Calculated properties

| crystal | symmetry | method | result |
|---|---|---|---|
| ThIrGe | Amm2 | r²SCAN | density 12.68 g/cm³; energy above competing phases 19 meV/atom; cohesive energy 6.60 eV/atom; states at Fermi level 0.81 per eV per atom |
| BaSrRu2O6 | P4/mmm | r²SCAN | energy of formation -2.02 eV/atom |
| KAlGeO4 | P63 | r²SCAN | density 3.14 g/cm³; cohesive energy 5.28 eV/atom |
| Ra2BeF6 | I4/mmm | r²SCAN0 | volume 14.7 Å³/atom |